{"formula": "Na3HgF7", "sg": "Cm", "xc": "r2SCAN meta-GGA", "calculated band gap [eV]": 0.08}
{"formula": "Cs3Mg2GeBr9", "sg": "P-3m1", "xc": "HSE06 hybrid DFT", "calculated band gap [eV]": 3.23}
{"formula": "W2Fe5AlB2", "sg": "P4/mbm", "xc": "r2SCAN meta-GGA", "calculated band gap [eV]": 0.00}
{"formula": "RbCuUSe3", "sg": "Cmcm", "xc": "HSE06 hybrid DFT", "calculated band gap [eV]": 2.09}
{"formula": "Mn2Co4GaSn", "sg": "R-3m", "xc": "r2SCAN meta-GGA", "calculated band gap [eV]": 0.00}
{"formula": "AcPuO5H", "sg": "C2/c", "xc": "r2SCAN meta-GGA", "calculated band gap [eV]": 0.94}
{"formula": "CdO (cadmium(II) oxide)", "sg": "P6_3mc", "lab value": "CdO (Fm-3m): optical gap = 2.3 eV", "xc": "r2SCAN meta-GGA", "calculated band gap [eV]": 0.10}
{"formula": "Na3B7O12", "sg": "P-1", "xc": "r2SCAN meta-GGA", "calculated band gap [eV]": 5.54}
{"formula": "Be2Cm2GeO7", "sg": "P-42_1m", "xc": "HSE06 hybrid DFT", "calculated band gap [eV]": 5.22}
{"formula": "Y4SeS2", "sg": "R-3m", "xc": "HSE06 hybrid DFT", "calculated band gap [eV]": 0.00}
{"formula": "K2TcI4Br2", "sg": "C2/m", "xc": "HSE06 hybrid DFT", "calculated band gap [eV]": 1.89}
{"formula": "HoAsO", "sg": "Imm2", "xc": "HSE06 hybrid DFT", "remark": "4f levels left out", "calculated band gap [eV]": 0.00}
{"formula": "Pd6In2P", "sg": "P-62m", "xc": "r2SCAN meta-GGA", "calculated band gap [eV]": 0.00}
{"formula": "Tl2CoCl4", "sg": "P21/m", "xc": "HSE06 hybrid DFT", "calculated band gap [eV]": 4.05}
{"formula": "K4Cu3CdF12", "sg": "Im-3m", "xc": "HSE06 hybrid DFT", "calculated band gap [eV]": 2.34}
{"formula": "Tl2Cr3Se6", "sg": "C2/m", "xc": "HSE06 hybrid DFT", "calculated band gap [eV]": 0.00}